First-principles data

compound, space group, case, theory, result, experiment
AlMn₃C, Pm3̄m, -, r²SCAN, mass per unit volume 5.46 g/cc; formation energy with respect to competing phases -8 meV per atom; atomization energy per atom 4.36 eV/atom; DOS(EF) 0.52 per eV per atom, -
IrNi₃O₅, Pmn2₁, -, r2SCAN+U, mass per unit volume 8.52 g/cc; formation energy with respect to competing phases 54 meV per atom; DOS(EF) 0.16 per eV per atom, -
MoB2O6, Cm, -, r²SCAN, mass per unit volume 2.60 g/cc; formation energy with respect to competing phases 60 meV per atom; atomization energy per atom 6.17 eV/atom, -
Sc2TiAl, Fm-3m, -, r²SCAN, mass per unit volume 3.33 g/cc; formation energy with respect to competing phases 70 meV per atom; atomization energy per atom 4.31 eV/atom; DOS(EF) 0.58 per eV per atom, -
Sb₂SiS₆, C2/c, -, r2SCAN+rVV10, mass per unit volume 3.34 g/cc; formation energy with respect to competing phases 6 meV per atom; atomization energy per atom 3.63 eV/atom, -
TmCrGe, Pnma, -, r²SCAN, mass per unit volume 8.33 g/cc; formation energy with respect to competing phases -2 meV per atom; DOS(EF) 0.34 per eV per atom, -
CrNbLiB₆, P6₃/mmc, non-spin-polarized, r²SCAN, mass per unit volume 4.86 g/cc; atomization energy per atom 5.89 eV/atom; DOS(EF) 0.073 per eV per atom, -
Cu₃Ge₂Sb₅, I4̄m2, -, r2SCAN+rVV10, mass per unit volume 6.12 g/cc; formation energy with respect to competing phases 172 meV per atom; atomization energy per atom 3.28 eV/atom; DOS(EF) 0.41 per eV per atom, -
bismuth chromite, R3c, -, r2SCAN+rVV10, mass per unit volume 8.74 g/cc; formation energy with respect to competing phases 7 meV per atom; atomization energy per atom 4.88 eV/atom, "BiCrO3 (perovskite, C2/c): density 8.715 g/cm³ (from unit-cell volume)"
Li2TaO3, C2, -, r²SCAN, mass per unit volume 7.31 g/cc; formation energy with respect to competing phases 9 meV per atom; atomization energy per atom 5.93 eV/atom, -
K₂NiC₂₅NPF₁₀, P1, -, r2SCAN+rVV10, mass per unit volume 2.16 g/cc; formation energy with respect to competing phases 96 meV per atom; atomization energy per atom 6.33 eV/atom, -
ordered Sc₀.₅In₀.₅N, P3, -, r²SCAN, mass per unit volume 5.65 g/cc; formation energy with respect to competing phases 146 meV per atom; atomization energy per atom 4.99 eV/atom; DOS(EF) 0.05 per eV per atom, -